1. ScHfN2 [P4/mmm]: GGA-PBEsol density of electronic states g(E) within roughly 0.4 eV on either side of the Fermi level 0.212 states/eV per atom